compound, space group, system, method, remark, result
near-interface H_i at the GaAs(001)/pseudomorphic In0.5Ga0.5P interface, -, "4.2 Å into the GaAs from interface 1, bonded to 1 As + 1 Ga at charge +1, bonded to 1 Ga at charge -1", HISS, one site in one model; its depth differs with its charge; the same calculation in HSE06 missed its lab check, effective correlation energy U (charge 0) -0.75 eV
ferroelectric orthorhombic HfO2, -, "(H_i + Ti_Hf) complex, charge -3, spin 1, about C1 symmetry, nucleus: Hf with 7 O at 2.05 to 2.22 Å, 3.46 Å from the atom with the most spin", r²SCAN on HSE06 geometries, hardly checked against measurements for such a metal; the electron may be partly the host's own; the isotropic part lacks core polarization, isotropic ¹⁷⁷Hf hyperfine coupling a 4.76 MHz; axial ¹⁷⁷Hf hyperfine coupling b (A∥ = a + 2b) -0.17 MHz
HfZrO4, "Pc, #7", "(Vac_Hf + Ta_Hf) complex, polar orthorhombic phase, Hf and Zr in alternate (001) planes, charge -3, atom: O with 1 Ta at 1.97 Å and 2 Zr at 2.10 to 2.23 Å, 2.0 Å from the defect", HSE06 ΔSCF on r²SCAN geometries, such values missed their lab check, core-level O 1s binding-energy shift (relative to the same site in the perfect crystal) -0.87 eV; core-level O 1s binding-energy shift (relative to the mean over O's sites in the perfect crystal) -0.63 eV
intermediate in the gas-phase exchange of ligands between Ni(C2H5)Cl and Zn(C2H5)2 to give Ni(C2H5)2 and Zn(C2H5)Cl, -, "singlet, with both the old and the new bonds", ωB97X-D3(BJ), -, Ni-Cl distance (bond that the reaction breaks) 2.26 Å; Ni-Cl Mayer bond order (bond that the reaction breaks) 0.51; Zn-C distance (bond that the reaction breaks) 2.27 Å; Zn-C Mayer bond order (bond that the reaction breaks) 0.36; Ni-C distance (bond that the reaction forms) 1.97 Å; Ni-C Mayer bond order (bond that the reaction forms) 0.67
Mo3Si, Pm-3n, "Cr3Si-type structure, in shear on (011) along [100], other stresses relaxed", r2SCAN meta-GGA, past the first instability in r2SCAN, "lowest phonon frequency (over a small supercell's wavevectors without the translations, negative if imaginary, at 28% shear strain) -1.18 THz"
clean C54-TiSi2(001) slab, -, "surface Ti atom (bonded to 8 Si, and to Cl of the adsorbate; 0.1 Å above the adsorbate-free surface's top heavy atom; one of 2 alike) beside reacted SiCl2 (split into Si (on Si and Ti) and 2 × Cl (on Ti)), coverage 0.64 per nm²", RPBE ΔSCF on r²SCAN+rVV10 geometries, "its lab check passed, but had no case like this; the thin slab distorts; the surface is metastable, as it has a lower form; other products may be lower", core-level Ti 2p3/2 binding-energy shift (relative to the substrate's own line) 0.81 eV
zinc-blende GaAs, F-43m, "As on Ga's site next to a vacancy of Ga, charge 0, spin 1/2, about C1 symmetry, nucleus: As with 4 Ga at 2.45 to 2.48 Å, 4.05 Å from the atom with the most spin", HSE06 hybrid DFT, probably depends on the cell's size; the isotropic part lacks core polarization; in a test radical the isotropic part was over 25% off the all-electron value, isotropic ⁷⁵As hyperfine coupling a 21.1 MHz; axial ⁷⁵As hyperfine coupling b (A∥ = a + 2b) 19.5 MHz
the reaction NH* → H* + N* on Al/Ru-terminated RuAl(110), -, -, harmonic transition-state theory on rev-vdW-DF2, this method missed its lab check on barriers, "log10 of the forward rate constant in s⁻¹ (200 °C) 1.9; log10 of the forward rate constant in s⁻¹ (300 °C) 3.9; log10 of the forward rate constant in s⁻¹ (400 °C) 5.4; log10 of the backward rate constant in s⁻¹ (300 °C, per site at unit coverages) 1.4"
splitting of the Si–Br bond in SiH2(SiH3)–Br (a cluster mimicking Si after halogen-based etching) on reaction with HF under aqueous conditions, -, "3 further explicit waters, etchant at 1 mol/L, associative path", r²SCAN-D4/SMD//B3LYP-D4, "this method missed its lab check; no saddle was found, so a constrained structure stands in for it", "Gibbs energy of the second transition state relative to the separated reactants (Si-Br breaks, 25 °C) 2.1 kJ/mol"
HfSiO4, "I4_1/amd, #141", "(Vac_O + B_Si) complex, charge +2, spin 1/2, about Cs symmetry, nucleus: B with 3 O at 1.34 to 1.41 Å, part of the defect, 1.41 Å from the atom with the most spin", DD-PBE0 on HSE06 geometries, -, isotropic ¹¹B hyperfine coupling a -27.7 MHz; axial ¹¹B hyperfine coupling b (A∥ = a + 2b) 4.69 MHz; quadrupole coupling eQVzz/h of ¹¹B 3.19 MHz; net spin on the atom (in its Voronoi cell) -0.018 electrons
rhombohedral Bi2Se3, R-3m, Pt on Bi's site, DD-RSH-CAM, a further charge may be stable; this method missed its lab check, highest stable charge 1 e; lowest stable charge -1 e
organosilicate glass (SiCOH) with CH2 as a quarter of its bridges (modelled as Si32C16O48H32), -, "reaction Si-C + HBr → Si-Br + H-C of one molecule with one Si-C bond, lowest found in a search over such bonds", rev-vdW-DF2 on r²SCAN+rVV10 geometries, "barely checked against measurements; the glass is a bond-switching model; probably about 0.2 eV too low, to judge by coupled cluster on molecules", transition-state energy (relative to the free gas and the empty glass) 0.90 eV
zinc blende polymorph of Zn0.67Mg0.33O with an anion-site S fraction of 4.17%, -, "stress-free, one quasi-random Zn32Mg16O46S2 cell", r²SCAN+rVV10, -, volume per cation site 23.92 Å³
a parallel bilayer of CdCl2 on GaSe in AbbA BcA stacking, -, "sites lettered from the bottom, anions in capitals, strained to a common lattice", optB86b-vdW, not checked against measurements, valence band maximum relative to the vacuum above -5.898 eV; conduction band minimum relative to the vacuum above -4.256 eV
(101)-oriented α-cristobalite SiO2 with a single-silanol surface concentration of 4.9 × 10¹⁴ cm⁻², -, "surface O atom (bonded to 2 Si, and to Mg of the adsorbate; 1.7 Å below the adsorbate-free surface's top heavy atom) beside the adsorbed product of the step O-Mg(C5H5)* + O3 → O-Mg(C5H5O3)* (earlier: MgCp2 binds at O-H and loses Cp as CpH), coverage 0.61 per nm²", r²SCAN+rVV10, the product may have lower forms, shortest bond length O-Si 1.65 Å; longest bond length O-Si 1.66 Å; bond length O-Mg (to the adsorbate) 2.30 Å
O vacancy near the interface of Hf0.5Zr0.5O2/SiO2 on the (001) surface of Si, -, "2.1 Å into the amorphous SiO2 from interface 2, the first interface of SiO2 with Hf0.5Zr0.5O2, at a site bonded to 2 Si", HSE06 hybrid DFT, one site in one model; includes a wider rearrangement of the stack; not converged with the cell's size; this method missed its lab check, effective correlation energy U (charge +1) -0.78 eV